Simulation summary

HSE06 run on (11-20)-oriented 2H-CuYO2 surface, film thickness 5.3 Å finished: calculated bandgap = 3.10 eV [experiment: bulk CuYO2 (phase not stated): optical gap = 3.5 eV]
PBEsol run on (100)-oriented CdBa2B2O6 surface (C2/m, No. 12), film thickness 8.5 Å finished: calculated bandgap = 2.67 eV
HSE06 run on (001)-oriented InAu surface (Cmcm, No. 63), film thickness 6.4 Å finished: vacuum work function = 4.24 eV
r2SCAN run on ordered Cs2PdTe0.5Se1.5 (Pm, No. 6) (remark: doubtful: the cell and its end members may not have kept one structure) finished: formation energy referenced to the Pbam phases of Cs2PdTe2 and Cs2PdSe2 = 8.178 meV per atom